[DFT (r2SCAN)] Ta4Nb5 (space group No. 139): ΔEf = 0.0 eV per atom
[DFT-PBEsol] BeZn4S3Se2 (space group No. 160): bulk elastic modulus = 75 GPa
[MACE-MPA-0 (machine-learned potential)] ordered Ba0.5Sr0.5Co2O4 (space group No. 147), under uniaxial strain of +1.5% in the [0001] direction: E_strained − E_unstrained = 1.060 meV per atom, σ (uniaxial, tension positive) = 1.538 GPa
[SevenNet-l3i5 (machine-learned potential)] Mg3SnSi2O8 (space group No. 12) (remark: without LO-TO splitting): top zone-centre optical mode = 890 cm^-1
[HISS] CO2-III (space group Cmce), at 2 GPa: calculated VBM–CBM gap = 9.5 eV
[MN12-SX] C7H5Br2NO2 (space group No. 2), under uniaxial strain of +1.5% in the [001] direction: calculated minimum direct energy gap = 3.836 eV
[DFT-PBEsol] PdHgF6 (space group R-3): effective mass of electrons = 3.05 m0
[hybrid DFT (HSE06)] BeCdHgSe3 (space group P3m1), -1% biaxial strain in the (0001) plane: unit-cell parameter a = 4.068 Å, unit-cell edge length c = 10.34 Å, crystal density = 6.263 g/cm³, average nearest-neighbor distance ⟨dNN⟩ = 2.435 Å, shortest Se–neighbor distance in the first coordination shell = 2.184 Å, first-shell Se bond distance (max.) = 2.631 Å
[rev-vdW-DF2] AsS2 (space group C2/m), +2% uniaxial strain along [010]: calculated minimum direct energy gap = 1.226 eV
[PET-MAD-S 1.6 (machine-learned potential)] HfSi6C3Ge4 (space group No. 160): V/N = 17 Å3/atom
[WC] cubic nickelous oxide, ε_biax = +1.6% in the (001) plane (remark: not the ground state): calculated VBM–CBM gap = 0.0 eV [experimental value: unstrained NiO (Fm-3m): band gap 3.6 eV]
[hybrid DFT (HSE06)] Ti4MnPd3 (space group No. 123) (remark: doubtful: the cells may be in different spin or electronic states, so their differences needn't come from the stated change): DOS within ~0.2 eV of EF = 0.758 states/eV per atom